Simulation summary

[DFT-r2SCAN] CaGePt (space group Pnma, No. 62): bare plasma frequency ω_pl = 4.04 eV, rms Fermi velocity ⟨v_F²⟩^(1/2) = 5.54 ×10⁵ m/s, electrical resistivity times electron MFP = 17.9 ×10⁻¹⁶ Ω m², ħω_p,min = 3.30 eV, maximum plasma frequency = 4.73 eV, figure of merit ρλ along the optimal transport axis = 13.7 ×10⁻¹⁶ Ω m²
[DFT-r2SCAN] InSc₅Zn₄ (space group P4/mmm, No. 123): bare plasma frequency ω_pl = 3.27 eV, rms Fermi velocity ⟨v_F²⟩^(1/2) = 3.51 ×10⁵ m/s, electrical resistivity times electron MFP = 17.9 ×10⁻¹⁶ Ω m², ħω_p,min = 2.01 eV, maximum plasma frequency = 3.75 eV, figure of merit ρλ along the optimal transport axis = 14.1 ×10⁻¹⁶ Ω m²
[DFT-r2SCAN] Co₂CuY₂ (space group Immm, No. 71): bare plasma frequency ω_pl = 2.95 eV, rms Fermi velocity ⟨v_F²⟩^(1/2) = 3.44 ×10⁵ m/s, electrical resistivity times electron MFP = 20.8 ×10⁻¹⁶ Ω m², ħω_p,min = 2.17 eV, maximum plasma frequency = 3.79 eV, figure of merit ρλ along the optimal transport axis = 12.5 ×10⁻¹⁶ Ω m²
[r2SCAN+rVV10] Au₃Ba₈Pd (space group R3̄m, No. 166): bare plasma frequency ω_pl = 2.37 eV, rms Fermi velocity ⟨v_F²⟩^(1/2) = 3.51 ×10⁵ m/s, electrical resistivity times electron MFP = 32.8 ×10⁻¹⁶ Ω m², ħω_p,min = 2.33 eV, maximum plasma frequency = 2.38 eV, figure of merit ρλ along the optimal transport axis = 32.5 ×10⁻¹⁶ Ω m²
[DFT-r2SCAN] GePtY (space group Imm2, No. 44): bare plasma frequency ω_pl = 3.20 eV, rms Fermi velocity ⟨v_F²⟩^(1/2) = 5.02 ×10⁵ m/s, electrical resistivity times electron MFP = 26.6 ×10⁻¹⁶ Ω m², ħω_p,min = 2.16 eV, maximum plasma frequency = 4.22 eV, figure of merit ρλ along the optimal transport axis = 14.4 ×10⁻¹⁶ Ω m²
[DFT-r2SCAN] Cu8AuZn4 (space group Pmm2): bare plasma frequency ω_pl = 6.96 eV, rms Fermi velocity ⟨v_F²⟩^(1/2) = 9.21 ×10⁵ m/s, electrical resistivity times electron MFP = 10.1 ×10⁻¹⁶ Ω m², ħω_p,min = 6.20 eV, maximum plasma frequency = 7.54 eV, figure of merit ρλ along the optimal transport axis = 8.93 ×10⁻¹⁶ Ω m²
[DFT-r2SCAN] CuNi (space group R3̄m, No. 166): bare plasma frequency ω_pl = 5.36 eV, rms Fermi velocity ⟨v_F²⟩^(1/2) = 3.30 ×10⁵ m/s, electrical resistivity times electron MFP = 7.50 ×10⁻¹⁶ Ω m², ħω_p,min = 4.29 eV, maximum plasma frequency = 5.82 eV, figure of merit ρλ along the optimal transport axis = 6.11 ×10⁻¹⁶ Ω m²
[DFT-r2SCAN] Cu₄ScZn₂ (space group I4/mmm, No. 139): bare plasma frequency ω_pl = 5.58 eV, rms Fermi velocity ⟨v_F²⟩^(1/2) = 5.61 ×10⁵ m/s, electrical resistivity times electron MFP = 9.70 ×10⁻¹⁶ Ω m², ħω_p,min = 5.29 eV, maximum plasma frequency = 5.72 eV, figure of merit ρλ along the optimal transport axis = 9.24 ×10⁻¹⁶ Ω m²
[DFT-r2SCAN] Cu₅GePd₆ (space group Immm, No. 71): bare plasma frequency ω_pl = 4.86 eV, rms Fermi velocity ⟨v_F²⟩^(1/2) = 7.25 ×10⁵ m/s, electrical resistivity times electron MFP = 15.8 ×10⁻¹⁶ Ω m², ħω_p,min = 4.67 eV, maximum plasma frequency = 4.98 eV, figure of merit ρλ along the optimal transport axis = 15.3 ×10⁻¹⁶ Ω m²
[DFT-r2SCAN] BaCuPd₄Sb₂ (space group R3̄m, No. 166): bare plasma frequency ω_pl = 3.97 eV, rms Fermi velocity ⟨v_F²⟩^(1/2) = 4.64 ×10⁵ m/s, electrical resistivity times electron MFP = 16.4 ×10⁻¹⁶ Ω m², ħω_p,min = 1.26 eV, maximum plasma frequency = 4.78 eV, figure of merit ρλ along the optimal transport axis = 11.5 ×10⁻¹⁶ Ω m²
[DFT-r2SCAN] Ce₂CsNiS₅ (space group Immm, No. 71): bare plasma frequency ω_pl = 0.37 eV, rms Fermi velocity ⟨v_F²⟩^(1/2) = 0.39 ×10⁵ m/s, electrical resistivity times electron MFP = 155 ×10⁻¹⁶ Ω m², ħω_p,min = 0.30 eV, maximum plasma frequency = 0.48 eV, figure of merit ρλ along the optimal transport axis = 96.7 ×10⁻¹⁶ Ω m²
[DFT-r2SCAN] CrFe₇ (space group I4/mmm, No. 139): bare plasma frequency ω_pl = 4.15 eV, rms Fermi velocity ⟨v_F²⟩^(1/2) = 3.94 ×10⁵ m/s, electrical resistivity times electron MFP = 12.6 ×10⁻¹⁶ Ω m², ħω_p,min = 3.37 eV, maximum plasma frequency = 4.48 eV, figure of merit ρλ along the optimal transport axis = 11.0 ×10⁻¹⁶ Ω m²